{"formula": "methylated amorphous SiO₂ with 2.8 × 10¹⁴ Si-CH₃/cm² and 1.4 × 10¹⁴ OH/cm² (SiOCH model)", "case": "reaction O-[C4H12NSi]* + Ru(dmpd)2 → O-Ru(dmpd)* + [C4H12NSi]dmpd (Ru(dmpd)2 = bis(2,4-dimethylpentadienyl)ruthenium) at a full inhibitor layer of bis(dimethylamino)dimethylsilane (bound by SiMe2(NMe2)2 + H* → SiC4H12N* + C2H7N; 0.7 per nm²), 1.45 nm² cell", "xc": "optB88-vdW//r2SCAN+rVV10", "remark": "not checked against measurements; from a constrained structure, not a true saddle; one patch of a glass that a learned potential made; the slab may have a lower form", "apparent barrier (transition state vs. separated reactants) [eV]": 3.69, "surface reaction barrier starting from the adsorbed state [eV]": 4.68}
{"formula": "gas-phase reaction HfCl4 + SiH3OSiOSiH3 → Hf(SiCl(OSiH3)2)Cl3", "case": "second reactant: a molecular model of a twofold Si, which is a silylene; surface modeled: silica", "xc": "CCSD(T)//ωB97X-D3(BJ)", "remark": "not checked against measurements", "ΔH_rxn at 298 K [kJ mol⁻¹]": -36.9}
{"formula": "the gas-phase reaction AlCl2(OiPr) → AlHCl2 + Me2CO", "xc": "transition-state theory on PBE0-D3(BJ)", "remark": "not checked against measurements; the saddle lies below the separated products", "log10 k_uni (s⁻¹) in the high-pressure limit at 200 °C": -0.4, "log10 k_uni (s⁻¹) in the high-pressure limit at 300 °C": 2.7, "log10 k_uni (s⁻¹) in the high-pressure limit at 400 °C": 4.4}
{"formula": "TiCl(H₂O)₅²⁺ (aq)", "case": "octahedral, doublet", "xc": "B3LYP-D4/C-PCM with no outer waters", "interatomic distance between bonded titanium and chlorine atoms [Å]": 2.303, "shortest Ti–OH2 bond length [Å]": 2.068, "maximum Ti–O(water) bond length [Å]": 2.157}
{"formula": "solid Ga(dmap)2(Me)", "case": "molecular crystal, space group P-1, 2 formula units per primitive cell", "xc": "PBE0-D4//rev-vdW-DF2", "remark": "the same calculation in rev-vdW-DF2 missed its lab check on differences between like compounds", "vibrationless sublimation energy Δ_subE at 0 K [kJ mol⁻¹]": 95.7, "ΔH_sub(298 K) [kJ mol⁻¹]": 90.8, "D4 dispersion contribution to the static sublimation energy [kJ mol⁻¹]": 100.3}
{"formula": "Pmn21-HfO₂ (polar orthorhombic) as a freestanding (011) slab 5 cation layers thick", "case": "indexed on a 3.4 × 5.1 × 3.8 Å cell, at +1.5% biaxial strain, bare", "xc": "one-shot HSE06 on r2SCAN+rVV10 orbitals and geometries", "remark": "not checked against measurements; includes the effect of the field from its faces' net charge", "(E_slab − N·E_bulk)/(2A), with E_bulk at the same strain as the slab [J m⁻²]": 1.211, "energy relative to the unstrained bulk monoclinic (P21/c) phase [meV per cation]": 486.3}
{"formula": "GaN(0001), with three F for every four top Ga atoms", "case": "reaction GaCl* + F* + HCl(g) → GaCl2* + HF(g) at a top Ga atom (originally bonded to 3 N and 3 F), 1.40 nm² cell", "xc": "RPBE//r2SCAN+rVV10", "remark": "not checked against measurements; the polar slab has an unscreened field", "ΔE_rxn for the ligand-uptake step [eV]": -0.19}
{"formula": "otherwise clean Si(001)-2×1", "case": "reaction SbH* → Sb* + H* (decomposition of an adsorbed fragment; the group's H moves to a surface Si atom that is two bonds from its site) bridging the two atoms of one dimer (Si and Si), 2.36 nm² cell", "xc": "RPBE//r2SCAN+rVV10", "remark": "not checked against measurements", "net energy change on reaction, ΔE [eV]": -0.40}
{"formula": "amorphous In-Ga-Zn oxide (In:Ga:Zn = 1:2:1)", "case": "O atom (bonded to 2 In and 1 Ga; 2.73 Å from the defect) at interstitial H (charge -1; as H on metal; nearest metals In at 1.8 Å, In at 2.6 Å, In at 3.2 Å, In at 3.4 Å and Ga at 3.4 Å)", "xc": "r²SCAN", "remark": "not checked against measurements; a learned potential made the glass; usually not the lowest form at this charge; without the cell's charged background, about 0.2 eV higher per unit of positive charge; with the core hole its sign may differ", "initial-state oxygen 1s core-electron binding energy minus its mean value in the film without defects [eV]": 0.14, "defect-induced initial-state shift in the O 1s binding energy of the same atom [eV]": 0.16}
{"formula": "B-niobium pentoxide", "case": "Cl_O, on the 8f site with 2 Nb neighbours at a mean 1.94 Å", "xc": "DD-RSH-CAM", "distance between Cl and its nearest neighbor Nb in the +1 charge state [Å]": 2.37, "Cl displacement from the ideal lattice site, charge state +1 [Å]": 0.57, "distance between Cl and its nearest neighbor Nb in the 0 charge state [Å]": 2.35, "Cl displacement from the ideal lattice site, charge state 0 [Å]": 0.65, "distance between Cl and its nearest neighbor Nb in the -1 charge state [Å]": 2.36, "Cl displacement from the ideal lattice site, charge state -1 [Å]": 0.65}
{"formula": "the first transition state in the aqueous cleavage of the Si-N bond of Si(NH2)F2-NHSiH3 (a cluster model of silicon nitride) by water", "case": "3 further explicit waters, in pure water, associative path; at this point: Si-O forms", "xc": "ωB97M-V/SMD//B3LYP-D4", "Wiberg bond index of the Si–N bond to the leaving group": 0.80, "intrinsic atomic orbital (IAO) charge on the Si center [e]": 1.92, "IAO partial charge of the leaving nitrogen atom [e]": -1.20, "Si-O Wiberg bond order (forming bond)": 0.18}
{"formula": "otherwise H-covered GaN(0001), with one In atom in the nearest like top site that isn't bonded to the site", "case": "reaction NH3(g) + CH3* → NH2* + CH4(g) (exchange with a surface group; the molecule's H atom bonds to the surface group's C atom, and the rest of the molecule stays on the surface) at a surface Ga atom, H on three top atoms in four, a neighbouring Ga bears H, 1.05 nm² cell", "xc": "HSE06-D3(BJ)//r2SCAN+rVV10", "remark": "not checked against measurements", "precursor-state adsorption energy before reaction (negative = bound) [eV]": -1.93, "energy change on going from the separated reactants to the separated products [eV]": -0.71, "reaction energy excluding product desorption (separated reactants to adsorbed products) [eV]": -0.62}